At the rev-vdW-DF2 level, the TiSi(210) slab with one Ru atom substituted at the Ti site 3.1 Å below its Si/Ti-terminated surface (axes b < c < a) shows a height of Ru above the clean surface's top atoms of -3.12 Å, a displacement of Ru from the lattice site of 0.14 Å, a distance from Ru to the nearest Si of 2.48 Å, a distance from Ru to the nearest Ti of 2.97 Å, a Bader charge of Ru of -0.59 e and a largest displacement of a host atom of 0.13 Å.